Q: What does Stillinger-Weber (force field) give for Cd2HgS3 (space group Imm2) (remark: without LO-TO splitting)?
A: The top zone-centre optical mode is 374 cm^-1.

Task: estimate the PET-OMAD-S+D3(BJ) (machine-learned potential) result for LuTaO4 (space group No. 115) (at 10 GPa) (remark: without LO-TO splitting).
Answer: top zone-centre optical mode 700 cm^-1